Formula, Space group, Theory, Result
BiInS2Se, "P21/m, no. 11", r2SCAN+rVV10, ⟨q_Bader⟩(Bi) 1.31 e; ⟨q_Bader⟩(In) 1.33 e; ⟨q_Bader⟩(Se) -0.87 e; ⟨q_Bader⟩(S) -0.89 e
YbAmO4, R-3m, DFT (r2SCAN), n(Yb 5d) per atom summed over filled states 1.1; EF-referenced center of mass of the occupied Yb 5d partial DOS -3.62 eV; n(Yb 4f) per atom summed over filled states 13.1; EF-referenced center of mass of the occupied Yb 4f partial DOS -1.82 eV; n(Am 6d) per atom summed over filled states 1.3; EF-referenced center of mass of the occupied Am 6d partial DOS -4.26 eV
GaS2Sc3, "Immm, no. 71", DFT (r2SCAN), elastic constant C11 161 GPa; elastic constant C12 27.9 GPa; elastic constant C13 82.5 GPa; elastic constant C22 208 GPa; elastic constant C23 31.1 GPa; elastic constant C33 169 GPa
Cu2PaRb2Se4, "C2/m, no. 12", r2SCAN+rVV10, effective mass mn* for electrons 4° away from the c axis 0.86 m₀; effective electron mass in the b direction 3.0 m₀; CB effective mass me* at 4° from the a* direction 11 m₀
Ta2RhAu, I4/mmm, DFT (r2SCAN), ⟨q_Bader⟩(Ta) 1.02 e; ⟨q_Bader⟩(Rh) -0.84 e; ⟨q_Bader⟩(Au) -1.20 e
C16H8S3, "Pmn21, no. 31", r2SCAN+SOC, r2SCAN+SOC band gap 2.30 eV
Ba4Pd3, "I-43d, no. 220", DFT (r2SCAN), average QTAIM atomic volume of Ba 30.0 Å^3; average QTAIM atomic volume of Pd 38.8 Å^3
LaNi2Zn4, "P42/mnm, no. 136", DFT (r2SCAN), ratio of absorption cross-section to particle volume for a small sphere suspended in water at wavelengths of 400 to 700 nm 15 μm²/μm³; ratio of absorption cross-section to particle volume for a small sphere suspended in water at wavelengths of 700 to 1350 nm 4.9 μm²/μm³
Pu2Au3Al4Si2, Cmmm, DFT (r2SCAN), product of resistivity and electron mean free path along the least favourable axis 46.5 ×10⁻¹⁶ Ω m²
Tl2YBiS4, P2/m, r2SCAN+rVV10, electron mass 2° off the [101] direction 0.18 m₀; effective electron mass in the b direction 0.21 m₀; electron mass 8° off the [10−1] direction 0.78 m₀
BiCr2GdO8, "Imm2, no. 44", hybrid DFT (HSE06), largest sphere-integrated Gd moment magnitude 6.89 μ_B; largest sphere-integrated Cr moment magnitude 0.79 μ_B
Ti4Sb3, I-43d, DFT (r2SCAN), mean atomic volume 19.6 Å3/atom
AsLaPt, "P63/mmc, no. 194", DFT (r2SCAN), principal component of the electric field gradient at the arsenic site -13.1 ×10²¹ V/m²; As-site field-gradient asymmetry parameter 0.00; magnitude of CQ(As) 98.3 MHz; position of the highest-frequency peak in the arsenic NQR spectrum 49.1 MHz
TiV8, I4/mmm, DFT (r2SCAN), density 6.05 g cm⁻³
Mg2HfZrN4, P2/m, DFT (r2SCAN), calculated spin-orbit-corrected direct band-gap energy 1.47 eV
Ag2MnTe3, "C2/c, no. 15", r2SCAN+rVV10, local magnetic moment on Mn 3.95 μ_B
BaCaGe, "Pnma, no. 62", DFT (r2SCAN), elastic constant C11 58.4 GPa; elastic constant C12 15.0 GPa; elastic constant C13 23.6 GPa; elastic constant C22 61.4 GPa; elastic constant C23 23.9 GPa; elastic constant C33 46.0 GPa
Cs3F7Ti, "P4/mbm, no. 127", r2SCAN shifted to the HSE06 gap, photon energy at which the direct absorption coefficient reaches 1 μm⁻¹ 7.25 eV; calculated absorption onset energy minus bandgap 2.06 eV; photon energy at which the direct absorption coefficient reaches 10 μm⁻¹ 7.44 eV; absorption coefficient at 589 nm from direct transitions 0.00 per μm; ideal PCE at 0.5 μm absorber thickness (direct transitions only) 0.0 %
Ca2Cu, "C2/m, no. 12", DFT (r2SCAN), "CIELAB lightness L* 86; CIELAB a* (+ red, − green) 0.00; CIELAB b* 11; C* value in CIELAB color space 11"
LiSbP4O12, C2/c, DFT (r2SCAN), n(Sb 5s) per atom summed over filled states 1.8; centre of gravity of the occupied Sb 5s states with respect to the top of the valence band -5.30 eV; n(Sb 5p) per atom summed over filled states 1.2; centre of gravity of the occupied Sb 5p states with respect to the top of the valence band -5.15 eV; n(P 3p) per atom summed over filled states 1.1; centre of gravity of the occupied P 3p states with respect to the top of the valence band -6.31 eV
Sc2ZrP2, P4/mbm, DFT (r2SCAN), average interband ε₂ between 800 and 2500 nm 25
Cs2LiAs, Cmcm, r2SCAN+rVV10, energy separation between the two highest valence bands 0.00 eV
Al7Rh5Sc6, "P63/mcm, no. 193", DFT (r2SCAN), intraband plasma frequency 2.02 eV; r.m.s. Fermi speed 2.40 ×10⁵ m/s; ρλ 31.8 ×10⁻¹⁶ Ω m²; lowest Drude plasma frequency 1.75 eV; largest intraband plasma frequency 2.48 eV; figure of merit ρλ along the optimal transport axis 22.4 ×10⁻¹⁶ Ω m²
BiLi4O6Tl, "C2, no. 5", DFT (r2SCAN), density of states effective mass for electrons 0.42 m₀; effective density of states at the conduction band edge at 300 K 6.8e+18 per cm³; energy of the next conduction band above the lowest one 2.40 eV; effective mass of a hole (m*h) 2.7 m₀; hole density-of-states effective mass 5.4 m₀; effective valence band density of states (300 K) 3.1e+20 per cm³
BiCs3O4, "Imm2, no. 44", r2SCAN+rVV10 shifted to the HSE06 gap, refractive index in the long-wavelength limit 1.79; high-frequency dielectric constant 3.21; refractive index at 589 nm 1.85; long-wavelength refractive-index anisotropy 0.036; birefringence at 589 nm 0.043; Abbe number Vd 18
C20H18N2O6, "P-1, no. 2", r2SCAN+rVV10, K/μ 2.00; longitudinal sound velocity 3.93 km s⁻¹; transverse sound velocity 2.15 km s⁻¹; average sound speed v_avg 2.40 km s⁻¹; Debye temperature θD 345 K; amorphous limit of the lattice thermal conductivity 1.1 W/(m K)
KNbO6Y2, "C2/m, no. 12", r2SCAN+SOC, spin-splitting energy ΔE (VB) 0.00 meV; linear spin-splitting coefficient for holes 0.00 eV Å; spin-splitting energy ΔE (CB) 0.00 meV; CB spin-splitting coefficient α 0.00 eV Å
Ca2Cu3GaGe4, "P-4m2, no. 115", DFT (r2SCAN), ratio of absorption cross-section to particle volume for a small sphere suspended in water at wavelengths of 400 to 700 nm 14 μm²/μm³; ratio of absorption cross-section to particle volume for a small sphere suspended in water at wavelengths of 700 to 1350 nm 6.2 μm²/μm³
S4TiZr, "C2/m, no. 12", r2SCAN+rVV10 shifted to the HSE06 gap, refractive index in the long-wavelength limit 3.23; high-frequency dielectric constant 10.4; refractive index at 589 nm 4.05; long-wavelength refractive-index anisotropy 0.578; birefringence at 589 nm 0.584; photon energy at which the direct absorption coefficient reaches 1 μm⁻¹ 1.48 eV
O6PuRa2U, "Fm-3m, no. 225", r2SCAN+U, nearest-neighbour bond length d(U–O) 2.16 Å; nearest-neighbour bond length d(Pu–O) 2.32 Å; nearest-neighbour bond length d(Ra–O) 3.17 Å
Ca3Ga3Mg, "Cmcm, no. 63", DFT (r2SCAN), Ca 3d PDOS at EF (states/eV/Ca atom) 0.46; Ga 4s PDOS at EF (states/eV/Ga atom) 0.035; Ga 4p PDOS at EF (states/eV/Ga atom) 0.76
In6Ni4Y, "I-42m, no. 121", DFT (r2SCAN), heat of formation -0.34 eV per atom